Compound & Space group & Case & Theory & Remark & ΔE_sub [eV] \\
\hline
AgAuTa6 & Pm-3, no. 200 & point defect Cd_Ag, 1 in 4 & PBE & doubtful: it includes the strain energy of another functional's geometry & 0.2 \\